rutile GeO2 [P4_2/mnm] / LAK / energy relative to the Pa-3 structure: -252.6 meV/atom